- aqueous-phase [Mn(C₂H₅NO₂)(OH)(H₂O)₄]2+, octahedral, quintet, ligand bound by 1 carboxyl O, protonated at amine N; ligand, in any protonation state: glycinate: ωB97M-V/SMD//B3LYP-D4 with no outer waters Mn–ligand Wiberg bond order (carboxyl O donor) 0.35, Mn–OH Wiberg bond index 0.75, WBI_min(Mn–OH2) 0.19, WBI_max(Mn–OH₂) 0.25
- silicon vacancy close to the Si(001)/HfO₂ interface, 3.0 Å into the Si from interface 2, the lower (001) face of Si against HfO2, at a site bonded to 4 Si: TASK (remark: one site in one model; one charge is only metastable; a nearby site is lower; a lower state of another sort isn't counted; not converged with the cell's size; a broken-symmetry spin state; the same calculation in HSE06 missed its lab check) energy of the +1/0 charge transition level above the valence-band maximum of silicon -0.09 eV
- osmium in P6₃/mmc, rhenium impurity atoms dissolved: DFT-r2SCAN (remark: this method missed its lab check on differences between solutes) equilibrium vacancy-mechanism diffusion activation energy Q, measured from its lowest-energy site 6.53 eV
- Ni segregated at the Σ9 (114)[11̄0] symmetric tilt grain boundary in fcc Rh, Γ = 1/1.23 atoms/nm²: DFT-r2SCAN (remark: this method missed its lab check) E_seg at the most favorable segregation site, relative to a substitutional site in bulk Rh (negative if bound) -0.21 eV
- α-aluminum(III) oxide in R3̄c, palladium at an interstitial site (Pdᵢ), in the most stable geometry along its diffusion pathway: DFT-r2SCAN (remark: the supercell may bias an open shell's anisotropy; not checked against measurements) P_min (q = +2, EF at VBM), lowest principal value of the elastic dipole tensor Pij (P > 0 for expansion) 19.6 eV, middle eigenvalue of the elastic dipole tensor, charge state +2, EF at the valence band maximum (positive for lattice expansion) 19.6 eV, P_max(q = +2, EF = E_VBM), largest eigenvalue of the elastic dipole tensor (positive = expansion) 46.1 eV
- V_O centre in the near-interface region of the SiO₂/4H-SiC(11̄00) system, 2.0 Å from interface 1 in a-SiO₂, coordinated by 2 Si: DFT-HSE06 (remark: one site in one model; one charge is only metastable; this method missed its lab check) ε_vert(+2 → +1) − E_VBM of 4H-SiC 2.12 eV, lattice relaxation energy following the vertical +2 → +1 transition 2.20 eV, mass-weighted atomic displacement on charge capture or emission, ΔQ (+2/+1) 6.6 amu^½ Å
- a free-standing (101) film of 8 cation layers cut from monoclinic (P21/c) ZrO2, with 2 H2O taken up on each face per 42 Å² cell: r2SCAN+rVV10 (remark: not checked against measurements) excess energy over the bulk monoclinic (P21/c) polymorph and free H₂O molecules at 0 K 139.2 meV per cation
- aqueous-phase scission of the aluminum–phosphorus bond in Al(OH)₂(H₂O)-PH₂ (a molecular model for AlP) by the OH⁻ ion, 1 M etchant, +3 explicit H2O, hydrolytic cleavage: B3LYP-D4/C-PCM (remark: this method missed its lab check; the metal has fewer neighbors than in many solids, so may react far more easily than its film; the metal may hold too few waters; ωB97M-V's barriers on metals are below measured ones) Gibbs free energy increase at 25 °C between the two points that define the ωB97M-V barrier 44.1 kJ/mol